Relaxed structures from a DFT study of Sn on Si's site near the interface of Si4O5N2 on Si(001)

They can include metastable forms and reference structures, such as a clean host or a free molecule. Learned potentials proposed many of the starting structures, and made any amorphous part.

A periodic cell (H12N44O108Si307Sn, charge -2), relaxed in HSE06:
472
Lattice="11.5491 11.5491 0 -11.5491 11.5491 0 -0.5436 -0.5228 28.8671" pbc="T T T"
O -0.661 7.348 0.2
O -0.635 18.83 0.168
O -11.141 11.286 0.351
O -8.241 11.28 0.371
O 3.301 11.325 0.356
O 0.395 11.37 0.357
Si 2.095 3.207 0.469
Si -1.248 11.411 0.538
Si 10.324 11.446 0.525
O 5.035 6.043 0.618
Si -6.602 11.245 0.65
Si 4.948 11.27 0.632
Si -2.259 15.375 0.573
O 5.211 17.593 0.632
Si -6.945 7.537 0.701
Si 4.545 7.582 0.685
Si 2.248 15.134 0.663
Si -6.453 14.817 0.803
Si 5.277 14.869 0.804
O 1.625 4.659 1.05
Si -2.101 7.432 1.025
Si -2.075 19.007 1.01
Si -3.137 3.695 1.103
Si 2.258 7.749 1.089
Si 2.301 19.12 1.06
Si -9.698 11.304 1.171
Si 1.852 11.406 1.161
O 5.57 8.084 1.849
Si -1.977 13.34 1.84
O -5.98 8.089 1.888
Si 9.61 13.334 1.87
Si -2.008 9.567 1.998
Si 9.552 9.596 1.974
Si -6.169 16.775 2.033
Si -6.059 13.021 2.142
Si 5.534 13.031 2.117
Si 5.532 16.779 2.065
Si 1.819 17.07 2.054
Si 1.705 5.788 2.213
Si -2.181 17.066 2.225
Si -2.176 5.506 2.257
Si -6.007 9.677 2.327
Si 5.549 9.675 2.299
Si -9.662 13.306 2.299
Si 1.871 13.425 2.251
Si 1.825 20.939 2.424
Si 1.818 9.532 2.473
Si -3.964 13.281 3.274
Si 7.615 13.258 3.251
Si -0.154 1.845 3.44
Si -3.932 9.664 3.437
Si 7.623 9.666 3.417
Si -0.174 13.429 3.422
Si -4.197 17.149 3.393
Si -0.148 17.112 3.43
Si -0.222 5.645 3.544
Si -4.139 5.657 3.466
Si 3.679 17.115 3.519
Si -0.214 21.012 3.535
Si 3.626 5.588 3.57
Si -0.228 9.48 3.562
Si 3.744 13.28 3.621
Si -7.814 13.256 3.674
Si -7.854 9.567 3.776
Si 3.719 9.59 3.778
Si 7.488 7.608 4.699
Si -4.058 15.211 4.736
Si 7.512 15.2 4.717
Si -4.061 7.636 4.772
Si -3.968 11.504 4.842
Si -0.187 11.477 4.806
Si 11.373 11.453 4.818
Si -0.197 19.05 4.82
Si -0.166 3.712 4.876
Si 3.7 7.54 4.919
Si -0.227 7.557 4.908
Si 7.58 11.498 4.854
Si -7.853 15.235 4.94
Si 3.72 15.237 4.92
Si -0.167 15.266 4.872
Si 3.705 19.06 4.899
Si -7.894 11.443 5.096
Si 3.672 11.475 5.075
Si -2.15 19.079 6.135
Si -2.138 3.699 6.167
Si -5.917 7.571 6.227
Si -2.168 7.573 6.209
Si 1.734 7.558 6.226
Si 5.649 7.568 6.207
Si 9.479 11.435 6.211
Si -2.073 11.467 6.213
Si -5.904 15.227 6.228
Si 1.762 15.237 6.236
Si 5.67 15.224 6.214
Si -2.138 15.261 6.165
Si 1.735 19.087 6.194
Si 1.743 3.689 6.256
Si -9.878 11.431 6.281
Si -5.882 11.425 6.255
Si 1.682 11.449 6.257
Si 5.673 11.425 6.257
Si 9.449 9.475 7.516
Si -2.129 17.184 7.544
Si 1.722 1.784 7.627
Si -5.895 5.623 7.561
Si -2.128 5.629 7.552
Si 1.748 5.635 7.594
Si -5.932 9.49 7.589
Si -2.11 9.514 7.552
Si 1.718 9.499 7.558
Si 5.618 9.487 7.578
Si -5.923 13.324 7.608
Si 1.73 13.34 7.618
Si 5.635 13.327 7.605
Si 9.454 13.343 7.578
Si -2.098 13.361 7.584
Si -5.899 17.181 7.562
Si 1.752 17.18 7.58
Si 1.714 21.02 7.553
Si -0.194 5.638 8.933
Si 3.701 5.639 8.925
Si -7.903 9.501 8.891
Si -4.013 9.504 8.941
Si -0.186 9.505 8.92
Si 3.653 9.503 8.891
Si 7.546 9.493 8.918
Si -7.871 13.308 8.93
Si 3.686 13.309 8.924
Si -0.191 17.184 8.923
Si 3.704 17.183 8.918
Si -0.191 21.031 8.909
Si -0.189 1.783 8.965
Si -4.012 5.631 8.957
Si -4.014 13.317 8.955
Si -0.182 13.338 8.961
Si 7.542 13.313 8.953
Si -4.013 17.184 8.952
Si -0.176 -0.16 10.312
Si -4.023 3.685 10.281
Si -0.172 3.701 10.298
Si -7.883 7.595 10.258
Si -4.012 7.583 10.288
Si -0.171 7.596 10.274
Si 3.657 7.6 10.263
Si 7.533 7.586 10.282
Si -7.893 11.388 10.294
Si -4.028 11.403 10.338
Si -0.171 11.403 10.322
Si 3.665 11.391 10.292
Si 7.528 11.393 10.325
Si -7.864 15.232 10.266
Si -4.026 15.239 10.279
Si 3.687 15.23 10.262
Si -0.17 15.253 10.294
Si -0.169 19.135 10.272
Si -2.108 3.65 11.617
Si 1.772 3.663 11.636
Si -2.081 7.612 11.629
Si -5.962 7.661 11.609
Si 5.583 7.665 11.607
Si -5.949 15.239 11.627
Si -2.109 15.197 11.612
Si 1.774 15.211 11.633
Si 5.601 15.235 11.626
Si 1.751 19.106 11.649
Si -2.084 19.157 11.623
Si 1.744 7.562 11.657
Si -9.79 11.382 11.688
Si -5.987 11.395 11.67
Si -2.09 11.401 11.688
Si 1.767 11.385 11.69
Si 5.571 11.393 11.665
Si 9.458 11.396 11.683
Si -2.061 5.619 12.837
Si -6.005 5.694 12.839
Si 5.537 5.699 12.838
Si -2.065 17.165 12.832
Si -2.104 1.765 13.05
Si 1.755 5.59 12.962
Si -5.985 13.315 13.015
Si 5.567 13.312 13.014
Si 1.76 17.139 12.957
Si 1.745 1.759 13.056
Si -9.744 9.459 13.069
Si -5.93 9.524 13.11
Si -2.099 9.497 13.074
Si 1.8 9.464 13.078
Si 5.615 9.524 13.108
Si 9.448 9.493 13.068
Si -2.103 13.317 13.052
Si 1.749 13.309 13.056
Si -4.028 5.778 14.028
Si -4.033 17.325 14.023
Si -0.212 5.439 14.246
Si -0.211 16.986 14.235
Si 3.697 5.675 14.299
Si 3.701 17.22 14.295
Si -0.186 1.71 14.432
Si -0.153 9.419 14.398
Si -4.067 13.276 14.373
Si -0.182 13.259 14.431
Si 7.484 13.279 14.374
Si -7.875 13.365 14.426
Si 3.676 13.36 14.428
Si -0.15 20.959 14.381
Si -7.836 9.454 14.515
Si 3.71 9.455 14.519
Si -3.99 9.623 14.511
Si 7.555 9.622 14.506
Si -4.215 3.867 15.274
Si -4.223 15.413 15.268
Si -0.124 7.361 15.527
Si -0.124 18.905 15.516
Si -4.012 7.54 15.58
Si -4.018 19.089 15.573
Si 3.604 3.811 15.732
Si 3.607 15.356 15.729
Si -0.271 3.614 15.826
Si -11.738 11.303 15.782
Si -0.192 11.317 15.801
Si -7.817 11.448 15.795
Si 3.724 11.445 15.803
Si -0.268 15.163 15.817
Si -7.802 7.465 15.856
Si 3.739 7.467 15.863
Si -3.931 11.536 16.046
Si 7.61 11.534 16.041
Si -2.487 3.86 16.747
Si -2.487 15.405 16.728
Si -2.062 7.069 16.774
Si -5.932 15.993 16.777
Si 5.617 15.997 16.772
Si -2.065 18.615 16.758
Si -5.758 6.795 16.94
Si 5.785 6.792 16.935
Si 1.691 6.872 16.917
Si 1.698 18.408 16.893
Si 1.696 4.371 17.047
Si -9.808 11.747 16.985
Si 1.738 11.737 17.01
H -9.832 13.246 16.964
H 1.723 13.236 17.004
Si 1.698 15.913 17.041
Si -5.977 11.506 17.291
Si 5.563 11.505 17.297
N -2.254 5.421 17.423
Si 9.67 11.485 17.439
N -2.261 16.966 17.405
Si -1.877 11.51 17.47
O -3.258 14.296 17.741
O -3.265 2.745 17.752
O 1.387 7.825 18.225
O -6.188 10.112 18.19
O 5.35 10.114 18.2
O 1.398 19.357 18.202
O -5.511 15.495 18.319
O 6.026 15.495 18.314
N -1.787 7.633 18.404
O -2.082 10.227 18.44
O 9.44 10.211 18.415
N -5.91 12.896 18.395
N 5.621 12.894 18.4
N -1.797 19.172 18.391
O -1.3 1.072 18.495
O 1.979 3.709 18.527
O -5.246 6.965 18.493
O 6.293 6.966 18.49
O -1.321 12.66 18.533
O 1.968 15.258 18.53
Si -4.655 14.14 18.576
Si 6.879 14.14 18.574
Si -1.86 17.553 18.94
Si -1.848 6.012 18.958
Si -9.708 11.499 19.314
Si 1.831 11.492 19.345
Si -2.168 8.937 19.411
Si -2.177 20.478 19.394
O -0.42 5.464 19.479
O -8.125 8.662 19.545
Si -7.122 9.942 19.533
Si 4.419 9.941 19.544
O -0.43 16.999 19.459
O 3.413 8.666 19.558
N -7.994 11.443 19.574
N 3.545 11.442 19.592
Si 1.809 8.363 19.683
Si 1.817 19.913 19.651
Si -7.019 12.869 19.757
Si 4.518 12.868 19.77
N 1.039 1.484 19.909
Si -4.405 7.063 19.884
N 1.035 13.036 19.932
Si -4.415 18.608 19.877
Si -0.686 1.296 20.001
Si 1.912 3.038 20.007
N -3.754 8.671 20.004
N 7.792 8.662 20.005
N -10.364 9.981 19.968
N 1.183 9.983 20.034
Si -0.688 12.861 20.035
Si 1.91 14.59 20.01
N -3.058 5.939 20.134
O -4.145 13.852 20.073
O 7.365 13.853 20.074
N -3.069 17.475 20.12
N -8.076 14.063 20.539
N 3.468 14.071 20.55
O 1.361 7.102 20.68
O -1.176 9.025 20.741
O 1.353 18.654 20.655
O -1.17 20.566 20.708
O -1.465 2.47 20.795
Si 0.443 5.704 20.842
O -6.14 9.713 20.792
O 5.405 9.703 20.799
O -3.992 11.244 20.806
O 7.541 11.241 20.801
Si 0.436 17.26 20.811
O 1.314 4.287 20.947
H -5.417 6.842 20.919
H 6.13 6.832 20.919
O -0.937 11.529 20.898
O 10.647 11.524 20.9
O -1.405 14.025 20.912
O 1.315 15.849 20.951
Si -4.538 9.743 21.065
Si 7.007 9.736 21.065
Si -0.074 21.71 21.13
Si -0.097 10.183 21.171
Si -4.51 12.732 21.209
Si 7.014 12.727 21.207
N -6.189 12.703 21.296
N 5.338 12.692 21.312
Si -2.527 5.659 21.75
Si -2.539 17.201 21.73
H -8.659 12.054 22.037
Si -7.677 13.14 22.036
N -0.804 17.43 22.028
N -0.796 5.893 22.052
H 2.87 12.076 22.063
Si 3.861 13.153 22.054
Si -2.321 2.65 22.19
O -2.907 4.151 22.182
O -2.917 15.705 22.205
Si -2.308 14.217 22.271
O -3.579 13.214 22.436
O 7.937 13.228 22.419
O -3.474 6.707 22.544
O -3.468 18.243 22.547
O -4.242 9.273 22.594
O 7.306 9.26 22.593
O -10.915 10.231 22.587
O 0.549 10.36 22.653
Si -4.327 7.825 23.326
Si 7.218 7.813 23.323
O -1.366 2.33 23.411
O 5.635 7.431 23.372
O -5.916 7.454 23.37
O -7.569 13.545 23.601
O 3.957 13.581 23.622
O -1.416 13.994 23.588
H 1.23 16.275 23.737
Si -0.609 17.713 23.726
Si -0.587 6.146 23.764
H 0.906 4.451 23.988
Si -10.508 10.809 24.082
O -0.777 19.289 24.087
O -0.728 7.721 24.16
Si 1.006 10.887 24.151
N 0.832 5.4 24.338
O -8.317 8.088 24.344
O 3.244 8.113 24.332
O -9.018 11.439 24.314
O 2.504 11.504 24.342
N 0.833 17.002 24.315
O 0.007 0.414 24.419
H -4.418 4.363 24.378
O -1.954 5.539 24.415
H -4.492 15.924 24.372
O -1.931 17.082 24.443
O 0.037 12.099 24.586
Si -6.835 7.527 24.699
Si 4.711 7.523 24.702
Si -0.984 1.622 24.823
N -3.727 7.77 24.925
Si -7.962 12.553 24.874
Si 3.593 12.58 24.9
N -3.725 19.298 24.921
Si -1.064 13.209 24.956
N 0.888 9.497 25.122
N 0.893 20.993 25.101
N -4.432 4.984 25.172
N -4.449 16.505 25.195
Si -3.157 6.113 25.335
Si -3.177 17.64 25.324
O -6.941 6.043 25.37
O 4.617 6.049 25.397
Si -0.63 8.773 25.399
O -1.758 9.932 25.443
O -6.641 11.786 25.416
O 4.91 11.781 25.391
Si -0.635 20.293 25.362
Si 2.195 8.484 25.537
O 9.789 9.881 25.49
Si -9.348 8.472 25.555
O -2.33 12.472 25.641
O 9.285 12.452 25.566
O -0.333 2.745 25.701
N -6.178 8.629 25.843
N 5.385 8.634 25.832
Si 1.275 5.512 26.026
Si 7.068 8.845 26.044
N 7.293 10.563 26.039
O -8.51 13.501 26.044
O -0.508 14.306 25.992
Si 1.338 17.075 25.968
Si -4.496 8.843 26.054
N -4.278 10.565 26.052
O 3.066 13.496 26.121
Si -5.805 5.166 26.16
O 1.794 7.061 26.159
Si -5.826 16.698 26.198
O 1.825 18.592 26.218
Si -2.646 11.015 26.277
Si 8.931 11.039 26.26
O 2.465 4.468 26.405
O 2.464 15.991 26.372
Si 5.926 11.461 26.639
O -8.6 9.343 26.678
O 2.954 9.356 26.658
Si -5.637 11.467 26.668
O -0.626 19.438 26.727
O -0.666 8.024 26.815
N -6.473 15.229 26.807
N 5.103 15.24 26.75
N -2.652 6.219 26.946
N -2.675 17.718 26.942
Si -8.18 14.812 26.968
Si 3.423 14.838 27.003
N -0.005 16.784 27.015
N -0.005 5.329 27.086
Si -7.103 9.096 27.202
Si 4.448 9.105 27.182
O 6.457 12.856 27.245
O -5.107 12.854 27.314
O -5.244 6.051 27.408
Si -0.395 15.145 27.365
Si -1.085 18.051 27.434
Sn -1.001 3.4 27.526
Si -1.048 6.567 27.461
O -5.246 17.568 27.456
O -4.108 8.395 27.569
O 7.457 8.379 27.554
Si -3.911 6.808 27.95
N -6.466 10.54 27.899
N 5.086 10.549 27.881
O -2.316 11.007 27.869
O 9.245 11.044 27.858
Si 6.119 14.33 27.86
Si -5.516 14.304 27.953
Si -3.916 18.349 27.955
O 0.542 2.215 28.222
O 4.38 7.902 28.24
O -4.01 3.433 28.323
O -7.166 7.903 28.271
O 0.718 14.401 28.252
O -1.697 15.098 28.288
O -4.158 14.964 28.536
H 1.169 7.413 28.603
N -8.416 14.392 28.646
H 1.232 18.84 28.572
N 3.228 14.556 28.718
